PdMnGe (20-21) surface (space group P-62m) by r²SCAN → surface energy γ 1.1 J/m2
Cs3PdBr5 (space group P4/mbm), (100) surface by r2SCAN+rVV10 → surface energy γ 0.2 J/m2
Pd7Te (space group Fm-3m), (331) surface by PBEsol → surface energy γ 1.5 J/m2
Pd5B2 (201) surface (space group C2/c) by RPBE → surface energy γ 1.3 J/m2
MoNb (101) surface (space group Cmmm) by r²SCAN → surface energy γ 2.9 J/m2
Ti5VIr6 (space group Immm), (001) surface by r²SCAN → surface energy γ 2.7 J/m2
Ga2Zn3Se6 (11-20) surface (space group R3) by r²SCAN → surface energy γ 0.5 J/m2
GaLaTe2 (0001) surface (space group R-3m) by r²SCAN → surface energy γ 0.1 J/m2
Ti3Rh2In3 (space group P-62m), (11-21) surface by r²SCAN → surface energy γ 1.5 J/m2
BeZnGe2As4 (space group I-4), (116) surface by r²SCAN → surface energy γ 0.9 J/m2
Mg12HgZn23O36 (space group Cm), (010) surface by r²SCAN → surface energy γ 1.2 J/m2
Ta8Ti (210) surface (space group I4/mmm) by PBEsol → surface energy γ 2.6 J/m2
InCa2PN4 (110) surface (space group I-4) by r²SCAN (remark: may be polar) → surface energy γ 1.4 J/m2
FeMoTa4 (102) surface (space group P4/mmm) by r²SCAN → surface energy γ 3.0 J/m2
CdAu4Pd7 (-121) surface (space group P-1) by RPBE → surface energy γ 0.9 J/m2
Sn4RhSr (010) surface (space group Cmcm) by RPBE → surface energy γ 0.3 J/m2
tau7-Al3Fe2Si3 (011) surface, NSP calculation by r²SCAN → surface energy γ 1.7 J/m2
BaCa(O2)2 (space group P-1), (1-10) surface by r²SCAN → surface energy γ 0.4 J/m2
AlPt2NdSi (101) surface (space group P4/nmm) by r²SCAN → surface energy γ 1.4 J/m2
cubic Ta2CaO6 (111) surface by r²SCAN → surface energy γ 1.3 J/m2
Be15Ni8Hf6 (100) surface (space group Fm-3m), NSP calculation by r²SCAN → surface energy γ 2.4 J/m2
Na3Zn2SbO6 (space group C2/m), (131) surface by r²SCAN → surface energy γ 0.8 J/m2
alpha-Na2PtO3 (space group C2/c), (11-3) surface by r²SCAN (remark: may be polar) → surface energy γ 1.5 J/m2
W2B (001) surface (space group I4/mcm) by PBEsol → surface energy γ 3.4 J/m2